With PBE+D3(BJ), we obtain for the (010) surface of monoclinic NaOH (P21/m) (6.7 Å film) a conduction band minimum below the vacuum level of 1.48 eV.
Calculations on Ag2Sb2TeSe3 (I4/mmm) with PBEsol yield a DOS within ~0.4 eV of E_F of 0.386 states/eV per atom.
Calculations on the (010) surface plane of Al3As3GaP (Cm) (6.0 Å thick film) with HSE06@PBE yield a computed bandgap of 1.00 eV.
Calculations on carbon on the nitrogen site (site 3 of 8) in Ge3N8Si3 (Pm) (1 of 16 replaced) with LDA yield an a of 7.794 Å, a lattice parameter b of 2.992 Å, a cell length c of 7.790 Å, an average distance from the dopant site to its 3 nearest neighbors of 1.837 Å and a ΔV_atom/V_atom of 0.993 %.
With MACE-MPA-0 (machine-learned potential), we obtain for the (11-20) surface plane of As3Ga5P2 (R3m) (3.9 Å thick film) a surface energy σ of 0.57 J/m^2.
Calculations on C2Si5Sn (Cm) with GFN1-xTB (tight binding) yield a volume per atom of 15.8 A^3/atom.
Calculations on CN2Zr3 (P6_322) with r2SCAN yield a DOS within ~0.4 eV of E_F of 0.278 states/eV per atom.
With rev-vdW-DF2, we obtain for a neutral missing tantalum atom in Se4TaW (P-6m2) (24-atom supercell) a DOS within ~0.4 eV of E_F of 0.271 states/eV per atom.
Calculations on the (010) surface of SnGeSi4 (Imm2) (8.1 Å film, hydrogen-capped) with PW91 yield an IP of 4.54 eV.
Calculations on HfS8Sn3 (C2/m) with r2SCAN+D3(BJ) yield a formation energy of -0.88 eV atom⁻¹.
With PBEsol, we obtain for the (11-20) surface plane of CN3NbTi3 (R3m) (4.5 Å thick film) a WF of 3.57 eV.
With AM05, we obtain for a neutral hafnium interstitial in CHfMo (Pnma) (24-atom supercell, elemental reference states) (remark: doubtful: it includes the strain energy of another functional's geometry) a formation energy E_f of 5.28 eV.